Calculated properties

compound	symmetry	case	functional	result
Si2AsP	-	2D slab, +1% biaxial strain in its plane	SevenNet-l3i5 (machine-learned potential)	strain energy per atom 1.507 meV per atom; mean in-plane 2D stress (positive = tensile) 0.747 N/m
monoclinic Hg3Cd2ZnS3Te3	No. 8	+1% biaxial strain in the (001) plane, other dimensions held	Stillinger-Weber (force field)	strain energy per atom 2.409 meV per atom; average in-plane stress (tensile positive) 1.339 GPa